Computed values

Mn on the Al site at the metastable symmetric Σ5 [001] tilt boundary with (310) boundary plane in θ-CuAl2 (substituting on the most compressed Al site, one solute atom per 0.91 nm²) was studied in r2SCAN (remark: not checked against measurements), where its segregation energy from a substitutional site in bulk CuAl2 (negative if bound) equals -0.21 eV.